First-principles data

Q: What does DFT-r2SCAN give for an O atom (bonded to 1 In, 1 Ga and 1 Zn at 1.80 to 2.14 Å) in a-InGaZnO₄ at a low density of 5.53 g/cm³ (defect-free, quenched sample 1) (remark: such values missed their lab check; a learned potential made the glass)?
A: The ¹⁷O QCC (C_Q) is 5.01 MHz and the η (EFG) is 0.85.

Task: estimate the HSE06 on r2SCAN geometries result for an O atom (bonded to 3 In and 1 Zn; 3.52 Å from the defect) at interstitial H (charge +1; as a hydroxyl; nearest metals Zn at 2.4 Å, In at 2.5 Å, Zn at 2.6 Å, In at 2.7 Å and Zn at 2.7 Å) in amorphous indium zinc oxide with an atomic In:Zn ratio of 1:1 (remark: such values missed their lab check; a learned potential made the glass; includes a lasting rearrangement of the glass).
Answer: ¹⁷O QCC (C_Q) -1.72 MHz

Task: estimate the LAK on r2SCAN geometries result for an O atom (bonded to 3 In at 2.04 to 2.08 Å) in amorphous In-Ga-Zn-O (In:Ga:Zn = 2:2:1) (defect-free, quenched sample 3) (remark: such values missed their lab check; a learned potential made the glass).
Answer: ¹⁷O QCC (C_Q) 4.41 MHz

Q: What does HSE06 on r2SCAN geometries give for an O atom (bonded to 3 In and 1 Zn; 2.67 Å from the defect) at interstitial H (charge -1; as H on metal; nearest metals In at 1.7 Å, In at 2.1 Å, Zn at 2.9 Å, Ga at 3.0 Å and In at 3.1 Å) in amorphous In-Ga-Zn-O (In:Ga:Zn = 4:2:3) (remark: such values missed their lab check; a learned potential made the glass; usually not the lowest form at this charge)?
A: The ¹⁷O QCC (C_Q) is -2.24 MHz.